When an O atom (bonded to 3 In; 3.48 Å from the defect) at an O vacancy (charge 0; the missing O was bonded to 3 In and 1 Ga; nearest metals Ga at 1.5 Å, In at 1.8 Å, In at 2.4 Å, In at 3.3 Å and Ga at 3.3 Å) in a-InGaO (In:Ga = 3:1) is calculated with LAK on r2SCAN geometries (remark: such values missed their lab check; a learned potential made the glass), the nuclear quadrupole coupling constant C_Q of ¹⁷O is 5.80 MHz.
We ran r2SCAN+rVV10 on t-phase HfO2 (P42/nmc) with 3.12% Sr (cation-site basis) and 1.56% compensating O vacancies (O-site basis) (in-plane cell vectors of the polar phase's (111) plane scaled by +1% biaxial strain, own orientation of lowest energy, one special quasi-random Hf31SrO63 cell) (remark: this method missed its lab check; the tetragonal cell is distorted, and is tetragonal only on average) and found that its εr^S (static, mean) is 26.9, its static εzz at fixed strain, z along the film normal and the fourfold axis at about 55° to z is 23.5, its minimum principal value of the static relative permittivity tensor at fixed strain is 20.6, its intermediate principal low-frequency dielectric constant at constant strain, ionic plus electronic is 25.4 and its highest principal static k value at fixed strain is 34.7.
We ran r2SCAN ΔSCF on r2SCAN+rVV10 geometries on an O atom (bonded to H and C, and to Ge of the surface) of intact adsorbed MeOH on clean Ge(100)-p(2×2) with buckled dimers (coverage 0.78 × 10¹⁴ cm⁻²) (remark: not checked against measurements; less sure, as electrons probably drifted into a level that the hole pulls down) and found that its O 1s XPS chemical shift referenced to gaseous methanol (O bonded to H and C) is -0.14 eV and its final-state (screening) part of the O 1s shift (relative to O bonded to H and C in gaseous MeOH) is -3.07 eV.
When the reaction W(CO)6 → W(CO)5* + CO* at a full inhibitor layer of butanethiol (bound by BuSH → C4H9S* + ½ H2; 5.6 per nm²) on clean TiN(100) surface (in-plane cell area 1.78 nm², pressure of the gas 10 Pa) is calculated with transition-state theory on optB88-vdW//r2SCAN+rVV10 (remark: not checked against measurements; from a constrained structure, not a true saddle; its electronic state is in doubt; the inhibitors move aside, over an unknown barrier; the reference layer relaxed to a lower form; with estimated vibrations), the log10[k(250 °C)/s⁻¹] for the adsorbed precursor state reacting is -42.8.
When the polar dissociation of an isolated BCl(OH)2 molecule to B(OH)2⁺ and Cl⁻ by electron impact is calculated with ωB97M-V//ωB97X-D3(BJ) (remark: not checked against measurements), the thermodynamic energy threshold E_thr at 0 K is 8.34 eV.
When Pt in place of one Ir atom 0.3 Å below the Al/Ir-terminated IrAl(110) surface is calculated with RPBE on rescaled rev-vdW-DF2 geometries (remark: the same calculation in rev-vdW-DF2 missed its lab check on pure metals), the substitution energy E_sub (Pt on the Ir site, elemental solid reference states) is -0.63 eV and the segregation energy relative to the equivalent site 4.4 Å below the surface (negative if this site is favored) is -0.81 eV.
We ran CCSD(T)//ωB97X-D3(BJ) on the polar dissociation of an isolated AlH2F molecule to AlHF⁺ and H⁻ by electron impact (remark: not checked against measurements) and found that its thermodynamic energy threshold E_thr at 0 K is 10.59 eV.
We ran r2SCAN+rVV10 on monoclinic (P21/c) Hf0.5Zr0.5O2 with V on 12.5% of the cation sites and N on 6.25% of the anion sites (stress-free, one quasi-random Hf14Zr14V4O60N4 cell) (remark: not checked against measurements) and found that its average high-frequency dielectric constant ε∞ is 5.10.
When an O atom (neighbours Ga at 1.85 Å (which has 4 O), Zn at 1.93 Å (4 O), Zn at 2.05 Å (4 O), Zn at 2.12 Å (4 O); 3.62 Å from the defect) at an O vacancy holding one H (charge +1; as H on metal; the missing O was bonded to 1 In, 1 Ga and 1 Zn; nearest metals Ga at 1.6 Å, Zn at 2.0 Å, In at 2.4 Å, Zn at 3.5 Å and Zn at 3.7 Å) in amorphous 2:1:2 indium-gallium-zinc oxide is calculated with HSE06 on r2SCAN geometries (remark: such values missed their lab check; a learned potential made the glass), the nuclear quadrupole coupling constant C_Q of ¹⁷O is -3.29 MHz and the electric field gradient asymmetry parameter is 0.19.
When a free-standing (100) slab of antipolar orthorhombic (Pbca) HfO2 with 6 cation layers (Miller indices based on a 10.0 × 5.2 × 5.0 Å unit cell, replacement of 3 O with 2 N, 1 such per 26 Å² cell on each surface) is calculated with r2SCAN+rVV10 (remark: not checked against measurements; the k-mesh can miss a band edge), the ionization energy averaged over both surfaces is 6.60 eV, the electron affinity χ (two-surface average) is 3.27 eV and the calculated band-gap energy (counting any surface states) is 3.33 eV.
When an N atom (in C2H9N2Si; bonded to 2 C and Si) of the adsorbed product of the step N-SiH(NMe2)2* + NH3 → N-SiH(NH2)(NMe2)* + HNMe2 (earlier: SiH(NMe2)3 binds at N-H and loses NMe2 as HNMe2) on Si3N4(0001) (β phase, NH2: 6.0 nm⁻², NH: 6.0 nm⁻²) (coverage 0.67 × 10¹⁴ cm⁻²) is calculated with HSE06 ΔSCF on r2SCAN+rVV10 geometries (remark: not checked against measurements; the product may have lower forms), the N 1s BE shift relative to N coordinated to 2 C and one Si in tris(dimethylamino)silane (TDMAS) vapor is -1.17 eV.
We ran PBE0-D3(BJ)/SMD//B3LYP-D4 on the cleavage of the W–O bond by H2SO4 in water for the WO2(OH)-OWO2OH cluster model of WO3 (with 3 extra waters treated explicitly, 1 mol L⁻¹ preassembled etchant, metal first coordinates the incoming group) (remark: this method missed its lab check; includes the metal's uptake of water; the metal may hold too few waters; forms with a further bridge, which can be much lower, were left out) and found that its relative Gibbs energy of the post-reaction complex (25 °C, separated reactants as zero) is 2.2 kJ mol⁻¹.